C_O with added H near the a-Al₂O₃/a-In₃GaZn₂O₈ interface, distance from interface 1 into the amorphous Al₂O₃: 0.3 Å by HISS (remark: one site in one model; a metastable level in HSE06; the glass itself may hold the carrier; the same calculation in HSE06 missed its lab check) → transition level above valence band of amorphous In3GaZn2O8 (0/-1) 2.21 eV